Computed values

Task: estimate the RPBE//r²SCAN+rVV10 result for the etch step (*N)(*O)2Si(NH2) + HF(g) + HF(g) → (*N)(*O)SiF(NH2) + *OH + HF(g) (HF breaking the Si-O back bond, with a second HF as the proton's relay) on amorphous Si2N2O terminated with 1.7 NH2, 3.4 OH and 3.4 NH groups per nm² (at the Si that starts bonded to O at 1.63, O at 1.64, N at 1.71 and N at 1.72 Å, whose 1.63 Å bond breaks, 1.18 nm² cell) (remark: r2SCAN+rVV10 missed its lab check on barriers; a higher saddle may lie on the way; its edge-sharing tetrahedra may be unusually reactive; one patch of a glass that a learned potential made; one site of one small amorphous model; the surface is metastable, as it has a lower form).
Answer: activation barrier (from the adsorbed state) 1.44 eV, transition-state energy (relative to the separated reactants) 0.43 eV and reverse barrier (from the adsorbed products) 0.68 eV

Task: estimate the r²SCAN+rVV10//rev-vdW-DF2 result for the surface reaction H2O* → OH* + H* over Ru(0001) in the presence of 2.5 adsorbed acac groups per nm² (1.59 nm² cell, acac: acetylacetonate) (remark: the same calculation in rev-vdW-DF2 missed its lab check on clean surfaces' barriers; any barrier to entering the layer is left out).
Answer: energy of the transition state relative to the gas-phase reactant 0.01 eV

Q: What does r²SCAN give for vacancy-assisted Mn migration in RhSi (Pnma) (on Rh's site, paired with a vacancy of Rh, axes b < a < c) (remark: not checked against measurements)?
A: The solute-vacancy binding energy (positive if they attract) is 0.21 eV.

Q: What does r²SCAN + T-matrix give for a C substitutional on Mg (C_{Mg}) in rocksalt MgO (charge +2, C relaxed off the site) (remark: not checked against measurements; the defect's scattering is probably a little low; a charged defect's resonance can depend on the cell's size)?
A: The lowest resonant phonon-scattering frequency (sharp or broad, from the scattering phase shifts) is 5.8 THz.

Task: estimate the harmonic transition-state theory on RPBE//rev-vdW-DF2 result for the decomposition of Ni(CH2CHCH2)2* to Ni(CH2CHCH2)* + CH2CHCH2* on H-covered Al/Ni-terminated NiAl(110) at 10.7 H/nm² (0.94 nm² cell) (remark: the layer rearranges into a higher form than its reference, and a lower one may exist; may be too fast, as any rise to the separated fragments isn't counted; the reactant is unbound in this method, so this means little).
Answer: log10 of the forward rate constant in s⁻¹ (200 °C) 13.0, log10 of the forward rate constant in s⁻¹ (300 °C) 13.1 and log10 of the forward rate constant in s⁻¹ (400 °C) 13.1

Q: What does r²SCAN+rVV10 give for the reaction Si-O-H* + AlMe3 → Si-O-AlMe2* + CH4 (next cycle's ligand exchange; following O-H* + SiCl4 → O-SiCl3* + HCl and then O-SiCl3* + H2O → O-SiCl2(OH)* + HCl and then O-SiCl2(OH)* + H2O → O-SiCl(OH)2* + HCl and then O-SiCl(OH)2* + H2O → O-Si(OH)3* + HCl; the grafted Si is bonded to one O of the surface) on hydroxylated α-cristobalite SiO2(101) (single silanols, 4.9 OH/nm²) (1.63 nm² cell)?
A: The calculated gap of the thin slab with its surface states (before the step) is 6.56 eV, the calculated gap of the thin slab with its surface states (at the transition state) is 5.03 eV and the calculated gap of the thin slab with its surface states (after the step, with any gaseous product gone) is 4.89 eV.

Task: estimate the ωB97M-V/SMD//B3LYP-D4 with no outer waters result for the aqueous species Ce(C6H6O7)(H2O)6⁺ (capped square antiprismatic, doublet, ligand bound by 1 alcohol OH and 2 carboxyl O, protonated at carboxyl O and coordinated alcohol O; ligand, in any protonation state: citrate).
Answer: HOMO energy -8.766 eV, LUMO energy (may be a diffuse state) 0.356 eV, continuum solvation energy -525.5 kJ/mol and dipole moment (about the center of mass) 23.26 D

Task: estimate the r²SCAN result for an In atom (bonded to 6 O; 3.85 Å from the defect) at an O vacancy holding one H (charge -1; as H on metal; the missing O was bonded to 2 In and 2 Zn; nearest metals Zn at 1.8 Å, Zn at 1.9 Å, In at 2.1 Å, In at 2.6 Å and Zn at 3.7 Å) in In-Ga-Zn oxide (amorphous, 3:1:1 metal atomic ratio) (remark: such values missed their lab check, which had only other elements; a learned potential made the glass; it may ionize in a larger cell; metals trap two of the electrons, and in HSE06 such forms are almost never as stable as charge +1).
Answer: quadrupole coupling C_Q of ¹¹⁵In 127 MHz and field-gradient asymmetry η 0.79